First-principles data

Task: estimate the PBE0 result for Rb3AlF6 [I4/m].
Answer: computed max. energy gap near E_F 9.353 eV and computed HOMO-LUMO gap 9.353 eV